Q: What does r2SCAN+rVV10 give for Cl7Cs3Mg2 in I4/mmm?
A: The net moment is 0.00 μB/atom.

Q: What does HSEsol give for As7Bi8MoS24 in P1?
A: The net moment is 0.00 μB/atom.